Crystal & Space group & System & Method & Remark & Result \\
\hline
(100) face of rhodium with one germanium atom incorporated substitutionally in its first atomic layer & - & - & BEEF-vdW on rescaled rev-vdW-DF2 geometries & the same calculation in rev-vdW-DF2 missed its lab check on pure metals & substitution energy (Ge taken from solid Ge, Rh returned to solid Rh) -1.59 eV; segregation energy (from the like site 3.7 Å deep, negative if this site is favored) -0.98 eV \\
amorphous In-Ga oxide (In:Ga = 2:1) & - & O atom (bonded to 3 In and 1 Ga; 2.09 Å from the defect) at interstitial H (charge -1; as a hydroxyl; nearest metals In at 2.4 Å, In at 2.5 Å, In at 2.6 Å, Ga at 2.8 Å and In at 3.1 Å) & DFT-r2SCAN & such values missed their lab check; a learned potential made the glass; the structure isn't a minimum in HSE06; it may ionize in a larger cell; metals trap two of the electrons, and in HSE06 such forms are almost never as stable as charge +1 & quadrupole coupling C_Q of ¹⁷O 3.44 MHz; field-gradient asymmetry η 0.42 \\
OH-terminated α-cristobalite SiO$_2$(101) bearing 4.9 single Si–OH groups per square nanometer & - & O atom (in Cl3H2HfO3Sn; bonded to Sn and Hf; accepting an H bond from O) of the adsorbed product of the step Sn-O-H* + HfCl4 → Sn-O-HfCl3* + HCl (earlier: SnCl4 binds at O-H and loses Cl as HCl, then H2O replaces the grafted group's Cl with OH, releasing HCl (three times)), adsorbed at an areal density of 0.61/nm² & r2SCAN on r2SCAN+rVV10 geometries & the product may have lower forms & Bader charge of O (ground state) -1.20 e; Bader charge of O (with the core hole, counting its charge) -0.73 e; adsorbate's gain of Bader electrons with the core hole (which overstates the charge transfer) 0.17 \\
MoOF$_2$* → MoOF* + F* on Mo(321) & - & - & optB88-vdW//rev-vdW-DF2 & the same calculation in rev-vdW-DF2 missed its lab check; no saddle was found on the path & energy of the proposed path's top above the adsorbed reactant 0.17 eV \\
gas-phase reaction SiMe3(NHSiMe3) + HF → SiMe3F + SiMe3(NH2) & - & - & CCSD(T)//PBE0-D3(BJ) & not checked against measurements & reaction enthalpy at 298 K -76.6 kJ/mol \\
Al$_3$Sc & Pm$\bar{3}$m & N interstitial migration & r2SCAN+rVV10 + harmonic transition-state theory on rescaled r2SCAN geometries and vibrations & not checked against measurements & log10 of the diffusivity in m²/s (100 °C) -21.3; log10 of the diffusivity in m²/s (400 °C) -14.7; log10 of the diffusivity in m²/s (800 °C) -11.6; activation energy of diffusion (Arrhenius slope at 400 °C) 1.10 eV; log10 of the diffusion prefactor D0 in m²/s (400 °C) -6.4 \\
interstitial H near the a-HfO$_2$/a-In$_2$O$_3$ interface & - & 0.9 Å from interface 2 in a-HfO$_2$, bonded to 1 O for q = +1 and to 2 In for q = -1 & HISS & one site in one model; shallow levels aren't counted & stable charge across the gap of amorphous In2O3 1 e \\
Dy-substituted polar orthorhombic Hf$_{0.5}$Zr$_{0.5}$O$_2$ with Dy on 12.5% of cation sites and 3.12% of the O sites vacant to compensate it & - & zero pressure, single Hf$_{14}$Zr$_{14}$Dy$_4$O$_{62}$ SQS realization, uniform (no nucleation or domain walls) switching through the tetragonal phase & HSE06 on r2SCAN+rVV10 geometries & not checked against measurements; the tetragonal structure is distorted; the reversed state isn't stable & barrier to reach the tetragonal phase 25.7 meV per formula unit \\
AlOF in the amorphous phase & - & reaction Al* + 3 F* + Hacac(g) → Al vacancy + AlF2(acac)(g) + HF(g) at a top Al atom (originally bonded to 4 F and 2 O), rebuilt surface geometry, in-plane cell area 1.39 nm² & HSE06-D3(BJ)//r2SCAN+rVV10 & r2SCAN+rVV10 missed its lab check on which materials etch; one site of one small amorphous model & overall reaction energy per atom removed 4.08 eV \\
substitutional In at a top-layer Si site of the Si-terminated TaSi$_2$(10$\bar{1}$2) surface & - & - & BEEF-vdW on rescaled rev-vdW-DF2 geometries & the same calculation in rev-vdW-DF2 missed its lab check on pure metals & substitution energy (In taken from gaseous InH3 minus 3/2 H2, Si returned to solid Si) -1.51 eV; segregation energy (from the like site 4.2 Å deep, negative if this site is favored) -1.70 eV \\
Si(111), with one H on each top Si atom & - & etch step (*Si)3SiCl + Cl2(g) → (*Si)2SiCl2 + *SiCl (Cl2 breaking the Si-Si back bond), 1.15 nm² cell & rev-vdW-DF2//r2SCAN+rVV10 & not checked against measurements; a ligand bridges two atoms, which the equation doesn't show; other bonds change too & reaction energy (from the separated reactants to the product) -0.25 eV \\
amorphous Si$_3$N$_4$, surface groups: 4.3 NH$_2$/nm² + 4.3 NH/nm² & - & PCl3 adsorbed, 1.16 nm² periodic slab model & r2SCAN+rVV10 & one patch of a glass that a learned potential made; the adsorbed molecule has a nearly broken bond; the slab has a lower form & change in the cell's dipole moment on adsorption (positive if its positive end points outward) -0.95 e Å; zero-point correction to the adsorption energy 0.03 eV; harmonic entropy of adsorption (250 °C, 1 bar) -168 J/(mol K) \\
Ru & P6$_3$/mmc & atomic N adsorbate on the (0001)-oriented surface, N adsorbed at the close-packed B-type step ({111}-like microfacet) and coordinated to 1 edge Ru, one adsorbate per 8.1 Å of step, unreconstructed stepped (01$\bar{1}$9) surface, alternating A- and B-type steps, average terrace width 10.5 Å & DFT-PBEsol & not checked against measurements; on a coarse k-mesh; may be a saddle & energy above its best site at the step 1.39 eV \\
bond cleavage in SiH$_2$Cl$_2$* giving SiHCl$_2$* + H* on Si-terminated C54-TiSi$_2$(111) after preadsorption of 10.3 Cl atoms nm⁻² & - & periodic surface cell of 1.36 square nanometres & harmonic transition-state theory on rev-vdW-DF2 & this method missed its lab check on clean surfaces' barriers; the layer has a lower arrangement that the search missed; the surface itself rearranges; counts from the reactant's rearranged layer; the top may be too high, as its layer is in a higher form than the reactant's; may include a further rebuilding of the surface & log10 of the reaction probability per collision from the gas (300 °C, if the layer doesn't block it) -14.4 \\
TaC & Fm$\bar{3}$m & O at an interstitial site (O$_\text{i}$), lowest-energy site, O coordinated by 1 C & DFT-r2SCAN & - & shortest O-C distance 1.37 Å; distance of O from the nearest ideal C site 0.94 Å \\
planar-constrained hexagonal h-AlN with 8.33% of the cations replaced by Ca and 8.33% by Si & - & -1% biaxial strain relative to the wurtzite phase's (0001) plane, one Al$_{40}$Ca$_4$Si$_4$N$_{48}$ SQS cell & r2SCAN+rVV10 & - & mean Bader charge of Al 2.52 e; mean Bader charge of Ca 1.33 e; mean Bader charge of Si 3.17 e; mean Bader charge of N -2.47 e \\